First-principles data

## clean tungsten (110) surface, inhibitor layer of HCOOH (bound by HCOOH → CHO2* + ½ H2), 1.48 nm² periodic slab model
RPBE//r2SCAN+rVV10 results
remark: r2SCAN+rVV10 missed its lab check on layers' densities and losses; its electronic state is in doubt; the full layer is bonded otherwise than a lone molecule
reaction energy per added molecule from 6.7 to 7.4 per nm²: 0.18 eV
reaction energy per added molecule from 7.4 to 8.1 per nm²: 0.71 eV

## clean copper (111) surface, inhibitor layer of imidazole (bound by imidazole → C3H3N2* + ½ H2), 1.48 nm² periodic slab model
rev-vdW-DF2//r2SCAN+rVV10 results
remark: r2SCAN+rVV10 missed its lab check on layers' densities and losses
reaction energy per added molecule from 4 to 4.7 per nm²: -0.31 eV
reaction energy per added molecule from 4.7 to 5.4 per nm²: -0.30 eV
reaction energy per added molecule from 5.4 to 6.1 per nm²: -0.05 eV
reaction energy per added molecule from 6.1 to 6.7 per nm²: 1.58 eV

## amorphous HfO2 with 6.7 OH per nm², inhibitor layer of 1-hexyne (bound by BuCCH + OH* → C6H9* + H2O), 1.19 nm² cell
ωB97M-V//r2SCAN+rVV10 results
remark: r2SCAN+rVV10 missed its lab check on layers' densities and losses; one patch of a glass that a learned potential made
reaction energy per added molecule from 0 to 0.8 per nm²: 0.27 eV
reaction energy per added molecule from 0.8 to 1.7 per nm²: 0.58 eV
reaction energy per added molecule from 1.7 to 2.5 per nm²: 0.59 eV
reaction energy per added molecule from 2.5 to 3.3 per nm²: 0.69 eV
reaction energy per added molecule from 3.3 to 4.2 per nm²: 0.94 eV

## non-crystalline SiO2 with 4.1 surface OH groups per square nanometer, inhibitor layer of 2,2,6,6-tetramethyl-3,5-heptanedione (enol) (bound by Hthd + OH* → C11H19O2* + H2O), 1.45 nm² periodic slab model
ωB97M-V//r2SCAN+rVV10 results
remark: r2SCAN+rVV10 missed its lab check on layers' densities and losses; one patch of a glass that a learned potential made; the slab has a lower form
reaction energy per added molecule from 0 to 0.7 per nm²: -0.40 eV

## bare TiN(100), inhibitor layer of 1,2,4-triazole (bound by triazole → C2H2N3* + ½ H2), 1.78 nm² cell
optB88-vdW//r2SCAN+rVV10 results
remark: r2SCAN+rVV10 missed its lab check on layers' densities and losses
reaction energy per added molecule from 0 to 0.6 per nm²: -1.92 eV
reaction energy per added molecule from 0.6 to 1.1 per nm²: -1.90 eV
reaction energy per added molecule from 1.1 to 1.7 per nm²: -1.94 eV
reaction energy per added molecule from 1.7 to 2.2 per nm²: -1.98 eV
reaction energy per added molecule from 2.2 to 3.4 per nm²: -1.89 eV
reaction energy per added molecule from 3.4 to 3.9 per nm²: -1.93 eV

## clean molybdenum (110) surface, inhibitor layer of CF3COOH (bound by CF3COOH → C2OF3* + O* + ½ H2), 1.54 nm² periodic slab model
optB88-vdW//r2SCAN+rVV10 results
remark: r2SCAN+rVV10 missed its lab check on layers' densities and losses; the first product reacted further
reaction energy per added molecule from 0 to 0.7 per nm²: -4.17 eV
reaction energy per added molecule from 0.7 to 1.3 per nm²: -4.21 eV
reaction energy per added molecule from 1.3 to 2 per nm²: -3.92 eV
reaction energy per added molecule from 2 to 2.6 per nm²: -3.28 eV
reaction energy per added molecule from 2.6 to 3.3 per nm²: -3.38 eV
reaction energy per added molecule from 3.3 to 3.9 per nm²: -2.51 eV

## non-crystalline Al2O3 with 7.2 surface OH groups per square nanometer, inhibitor layer of (dimethylamino)trimethylsilane (bound by SiMe3(NMe2) + H* → SiC3H9* + C2H7N), 1.11 nm² periodic slab model
ωB97M-V//r2SCAN+rVV10 results
remark: r2SCAN+rVV10 missed its lab check on layers' densities and losses; one patch of a glass that a learned potential made; the slab has a lower form
reaction energy per added molecule from 0 to 0.9 per nm²: -1.12 eV
reaction energy per added molecule from 0.9 to 1.8 per nm²: -1.16 eV
reaction energy per added molecule from 1.8 to 2.7 per nm²: -1.02 eV
reaction energy per added molecule from 2.7 to 3.6 per nm²: -0.47 eV